Calculated properties

We ran r²SCAN+rVV10 on K3SbSe3 (P213, No. 198) and found that its root-mean-square displacement of K along one axis at 298 K is 0.163 angstrom, its root-mean-square displacement of Sb along one axis at 298 K is 0.145 angstrom and its root-mean-square displacement of Se along one axis at 298 K is 0.150 angstrom.
We ran r²SCAN on ZnIrAsO6 (P-31c, No. 163) and found that its root-mean-square displacement of Zn along one axis at 298 K is 0.084 angstrom, its root-mean-square displacement of Ir along one axis at 298 K is 0.056 angstrom, its root-mean-square displacement of As along one axis at 298 K is 0.065 angstrom and its root-mean-square displacement of O along one axis at 298 K is 0.073 angstrom.
We ran r²SCAN on γ2-Mn5Al8 and found that its root-mean-square displacement of Mn along one axis at 298 K is 0.076 angstrom and its root-mean-square displacement of Al along one axis at 298 K is 0.088 angstrom.
When scandium tribromide (R-3, No. 148) is calculated with r²SCAN+rVV10, the root-mean-square displacement of Sc along one axis at 298 K is 0.132 angstrom and the root-mean-square displacement of Br along one axis at 298 K is 0.147 angstrom.
When CoAsS (Pmn21) is calculated with r²SCAN, the root-mean-square displacement of Co along one axis at 298 K is 0.055 angstrom, the root-mean-square displacement of As along one axis at 298 K is 0.058 angstrom and the root-mean-square displacement of S along one axis at 298 K is 0.060 angstrom.
When Ba2SnS3F2 (Pnma) is calculated with r²SCAN, the root-mean-square displacement of Ba along one axis at 298 K is 0.097 angstrom, the root-mean-square displacement of Sn along one axis at 298 K is 0.100 angstrom, the root-mean-square displacement of S along one axis at 298 K is 0.112 angstrom and the root-mean-square displacement of F along one axis at 298 K is 0.114 angstrom.
We ran r²SCAN+rVV10 on KSnAsS5 (Pbam, No. 55) and found that its root-mean-square displacement of K along one axis at 298 K is 0.211 angstrom, its root-mean-square displacement of Sn along one axis at 298 K is 0.130 angstrom, its root-mean-square displacement of As along one axis at 298 K is 0.140 angstrom and its root-mean-square displacement of S along one axis at 298 K is 0.151 angstrom.
When Ca5CoO6 (C2/m) is calculated with r²SCAN+U, the root-mean-square displacement of Ca along one axis at 298 K is 0.070 angstrom, the root-mean-square displacement of Co along one axis at 298 K is 0.092 angstrom and the root-mean-square displacement of O along one axis at 298 K is 0.082 angstrom.
When Cd2(SeO3)F2 (Pnma) is calculated with r²SCAN, the root-mean-square displacement of Cd along one axis at 298 K is 0.100 angstrom, the root-mean-square displacement of Se along one axis at 298 K is 0.095 angstrom, the root-mean-square displacement of O along one axis at 298 K is 0.126 angstrom and the root-mean-square displacement of F along one axis at 298 K is 0.131 angstrom.
We ran r²SCAN on neodymium tetraboride (P4/mbm, No. 127) and found that its root-mean-square displacement of Nd along one axis at 298 K is 0.057 angstrom and its root-mean-square displacement of B along one axis at 298 K is 0.061 angstrom.
We ran r²SCAN on RbZr2(PO4)3 (R-3c) and found that its root-mean-square displacement of Rb along one axis at 298 K is 0.189 angstrom, its root-mean-square displacement of Zr along one axis at 298 K is 0.065 angstrom, its root-mean-square displacement of P along one axis at 298 K is 0.072 angstrom and its root-mean-square displacement of O along one axis at 298 K is 0.114 angstrom.
We ran r²SCAN on SrLaMgRuO6 (Pc, No. 7) and found that its root-mean-square displacement of Sr along one axis at 298 K is 0.080 angstrom, its root-mean-square displacement of La along one axis at 298 K is 0.077 angstrom, its root-mean-square displacement of Mg along one axis at 298 K is 0.068 angstrom, its root-mean-square displacement of Ru along one axis at 298 K is 0.054 angstrom and its root-mean-square displacement of O along one axis at 298 K is 0.085 angstrom.
We ran r²SCAN on CaAgAs (P-62m) and found that its root-mean-square displacement of Ca along one axis at 298 K is 0.093 angstrom, its root-mean-square displacement of Ag along one axis at 298 K is 0.116 angstrom and its root-mean-square displacement of As along one axis at 298 K is 0.086 angstrom.
We ran r²SCAN on PrNi2B2C (I4/mmm, No. 139) and found that its root-mean-square displacement of Pr along one axis at 298 K is 0.067 angstrom, its root-mean-square displacement of Ni along one axis at 298 K is 0.070 angstrom, its root-mean-square displacement of B along one axis at 298 K is 0.079 angstrom and its root-mean-square displacement of C along one axis at 298 K is 0.074 angstrom.
When ZnMn2F6 (P42/mnm, No. 136) is calculated with r²SCAN+U, the root-mean-square displacement of Zn along one axis at 298 K is 0.089 angstrom, the root-mean-square displacement of Mn along one axis at 298 K is 0.093 angstrom and the root-mean-square displacement of F along one axis at 298 K is 0.118 angstrom.
We ran r²SCAN on Y5Ge2O12 (C2/m) and found that its root-mean-square displacement of Y along one axis at 298 K is 0.064 angstrom, its root-mean-square displacement of Ge along one axis at 298 K is 0.063 angstrom and its root-mean-square displacement of O along one axis at 298 K is 0.073 angstrom.
We ran r²SCAN on calcium zinc oxysulfide (Cmc21, No. 36) and found that its root-mean-square displacement of Ca along one axis at 298 K is 0.091 angstrom, its root-mean-square displacement of Zn along one axis at 298 K is 0.093 angstrom, its root-mean-square displacement of O along one axis at 298 K is 0.089 angstrom and its root-mean-square displacement of S along one axis at 298 K is 0.088 angstrom.
We ran r²SCAN+U on V2MoF8 (C2/m) and found that its root-mean-square displacement of V along one axis at 298 K is 0.080 angstrom, its root-mean-square displacement of Mo along one axis at 298 K is 0.082 angstrom and its root-mean-square displacement of F along one axis at 298 K is 0.114 angstrom.
When Hf5Te4 (I4/m, No. 87) is calculated with r²SCAN, the root-mean-square displacement of Hf along one axis at 298 K is 0.079 angstrom and the root-mean-square displacement of Te along one axis at 298 K is 0.081 angstrom.
We ran r²SCAN+U on Sr2InWO6 (P21/c, No. 14) and found that its root-mean-square displacement of Sr along one axis at 298 K is 0.086 angstrom, its root-mean-square displacement of In along one axis at 298 K is 0.061 angstrom, its root-mean-square displacement of W along one axis at 298 K is 0.055 angstrom and its root-mean-square displacement of O along one axis at 298 K is 0.091 angstrom.
We ran r²SCAN on α-Ga4GeO8 (C2/m, No. 12) and found that its root-mean-square displacement of Ga along one axis at 298 K is 0.061 angstrom, its root-mean-square displacement of Ge along one axis at 298 K is 0.058 angstrom and its root-mean-square displacement of O along one axis at 298 K is 0.073 angstrom.
We ran r²SCAN on mu-Nb7Ni6 and found that its root-mean-square displacement of Nb along one axis at 298 K is 0.066 angstrom and its root-mean-square displacement of Ni along one axis at 298 K is 0.069 angstrom.
When CsPt2Se3 (R-3m, No. 166) is calculated with r²SCAN+rVV10, the root-mean-square displacement of Cs along one axis at 298 K is 0.160 angstrom, the root-mean-square displacement of Pt along one axis at 298 K is 0.108 angstrom and the root-mean-square displacement of Se along one axis at 298 K is 0.116 angstrom.
We ran r²SCAN on Sr2InSbO6 (P21/c, No. 14) and found that its root-mean-square displacement of Sr along one axis at 298 K is 0.083 angstrom, its root-mean-square displacement of In along one axis at 298 K is 0.059 angstrom, its root-mean-square displacement of Sb along one axis at 298 K is 0.053 angstrom and its root-mean-square displacement of O along one axis at 298 K is 0.089 angstrom.
When Sc6Pd7Al16 (Fm-3m, No. 225) is calculated with r²SCAN, the root-mean-square displacement of Sc along one axis at 298 K is 0.085 angstrom, the root-mean-square displacement of Pd along one axis at 298 K is 0.080 angstrom and the root-mean-square displacement of Al along one axis at 298 K is 0.079 angstrom.
We ran r²SCAN on NaSr3SbO6 (R-3c, No. 167) and found that its root-mean-square displacement of Na along one axis at 298 K is 0.098 angstrom, its root-mean-square displacement of Sr along one axis at 298 K is 0.077 angstrom, its root-mean-square displacement of Sb along one axis at 298 K is 0.057 angstrom and its root-mean-square displacement of O along one axis at 298 K is 0.086 angstrom.
We ran r²SCAN on Gd2SCl4 (C2/c) and found that its root-mean-square displacement of Gd along one axis at 298 K is 0.098 angstrom, its root-mean-square displacement of S along one axis at 298 K is 0.095 angstrom and its root-mean-square displacement of Cl along one axis at 298 K is 0.124 angstrom.
When DyAgSn (P63mc, No. 186) is calculated with r²SCAN, the root-mean-square displacement of Dy along one axis at 298 K is 0.084 angstrom, the root-mean-square displacement of Ag along one axis at 298 K is 0.100 angstrom and the root-mean-square displacement of Sn along one axis at 298 K is 0.082 angstrom.
When calcium nitride bromide (R-3m, No. 166) is calculated with r²SCAN, the root-mean-square displacement of Ca along one axis at 298 K is 0.085 angstrom, the root-mean-square displacement of N along one axis at 298 K is 0.087 angstrom and the root-mean-square displacement of Br along one axis at 298 K is 0.098 angstrom.
When AgZnRhF6 (P-31c, No. 163) is calculated with r²SCAN, the root-mean-square displacement of Ag along one axis at 298 K is 0.124 angstrom, the root-mean-square displacement of Zn along one axis at 298 K is 0.119 angstrom, the root-mean-square displacement of Rh along one axis at 298 K is 0.105 angstrom and the root-mean-square displacement of F along one axis at 298 K is 0.140 angstrom.
We ran r²SCAN+rVV10 on LiSb2F7 (Pnma, No. 62) and found that its root-mean-square displacement of Li along one axis at 298 K is 0.131 angstrom, its root-mean-square displacement of Sb along one axis at 298 K is 0.106 angstrom and its root-mean-square displacement of F along one axis at 298 K is 0.151 angstrom.
When mercury(II) amidochloride (Pmma, No. 51) is calculated with r²SCAN+rVV10, the root-mean-square displacement of Hg along one axis at 298 K is 0.146 angstrom, the root-mean-square displacement of N along one axis at 298 K is 0.147 angstrom, the root-mean-square displacement of H along one axis at 298 K is 0.202 angstrom and the root-mean-square displacement of Cl along one axis at 298 K is 0.157 angstrom.